Calculated properties

* polar orthorhombic (Pca21) Hf0.25Zr0.75O2 with uncompensated vacancies on 3.12% of the O sites, stress-free, one quasi-random Zr24Hf8O62 cell, uniform polarization reversal through the tetragonal structure: HSE06 on r2SCAN+rVV10 geometries computed band gap (at the transition state) 1.91 eV
* rock-salt GaN co-doped with 4.17 at.% Mg and 4.17 at.% Ti (cation basis), fully relaxed, single Ga<sub>44</sub>Mg<sub>2</sub>Ti<sub>2</sub>N<sub>48</sub> SQS: HSE06 on r2SCAN+rVV10 geometries (remark: this method missed its lab check) computed band gap (counting any defect levels) 2.12 eV
* Hf<sub>0.5</sub>Zr<sub>0.5</sub>O<sub>2</sub> in the tetragonal P42/nmc structure with Mg replacing 6.25% of the cations, charge-balanced by vacancies on 3.12% of the O sites, coherent with the (111) plane of the polar phase at 0% biaxial strain, in its own most stable orientation, one SQS supercell (Hf<sub>15</sub>Zr<sub>15</sub>Mg<sub>2</sub>O<sub>62</sub>): HSE06 on r2SCAN+rVV10 geometries (remark: not checked against measurements; the tetragonal cell is distorted, and is tetragonal only on average) computed band gap (counting any defect levels) 5.77 eV
* wurtzite AlN with Sc on 25% of the cation sites, (0001) film at -1% biaxial strain, one quasi-random Al36Sc12N48 cell, uniform polarization reversal through the layered hexagonal structure: HSE06 on r2SCAN+rVV10 geometries computed band gap (at the transition state) 2.81 eV